First-principles data

| crystal | space group | theory | result |
|---|---|---|---|
| cubic BaCuAlH6 | F-43m, no. 216 | GGA-PBEsol | electronic density of states near the Fermi level (within about 0.2 eV) 0.087 states/eV per atom |
| rhombohedral CuIn2PtO6 | R3, no. 146 | GGA-PBEsol | electronic density of states near the Fermi level (within about 0.2 eV) 0.401 states/eV per atom; degree of spin polarisation around EF -91.26 %; highest spin moment of any atom 0.523 μ_B |